First-principles data

[PBE0-D3(BJ)//ωB97X-D3(BJ)] gas-phase dissociative ionization e⁻ + SeH(NHtBu) → Se(NHtBu)⁺ + H + 2 e⁻ (remark: not checked against measurements): thermodynamic threshold energy at 0 K = 10.41 eV
[B2GP-PLYP-D3(BJ)//ωB97X-D3(BJ)] gas-phase dissociative ionization e⁻ + Y(NMe2)3 → Y(NMe2)2 + NMe2⁺ (rearranged) + 2 e⁻ (remark: not checked against measurements): thermodynamic threshold energy at 0 K = 9.27 eV
[B2GP-PLYP-D3(BJ)//ωB97X-D3(BJ)] the gas-phase dissociative ionization e⁻ + Pt(CO)2(PMe3) → Pt(CO)2⁺ + PMe3 + 2 e⁻ (remark: not checked against measurements): thermodynamic threshold energy at 0 K = 10.73 eV
[CCSD(T)//ωB97X-D3(BJ)] the gas-phase ion-pair formation e⁻ + AlCl2(dmae) → AlCl(dmae)⁺ + Cl⁻ + e⁻, dmae: 2-dimethylaminoethoxo (remark: not checked against measurements): thermodynamic threshold energy at 0 K = 7.48 eV
[PBE0-D3(BJ)//ωB97X-D3(BJ)] gas-phase dissociative ionization e⁻ + MgCp(SiMe3) → MgCp + SiMe3⁺ + 2 e⁻ (remark: not checked against measurements): thermodynamic threshold energy at 0 K = 8.59 eV
[r²SCAN-D4//ωB97X-D3(BJ)] gas-phase ion-pair formation e⁻ + Zr(NMe2)(OH) → Zr(OH)⁻ + NMe2⁺ (rearranged) + e⁻ (remark: not checked against measurements; a ground state's spin is unsure): thermodynamic threshold energy at 0 K = 9.12 eV
[PBE0-D3(BJ)//ωB97X-D3(BJ)] gas-phase dissociative ionization e⁻ + BMe2(NC4H8) → BMe2 + NC4H8⁺ (rearranged) + 2 e⁻, ligand: pyrrolidino (remark: not checked against measurements): thermodynamic threshold energy at 0 K = 10.41 eV
[ωB97M-V//ωB97X-D3(BJ)] the gas-phase dissociative ionization e⁻ + BMe2(SMe) → BMe2 + SMe⁺ (rearranged) + 2 e⁻ (remark: not checked against measurements): thermodynamic threshold energy at 0 K = 12.45 eV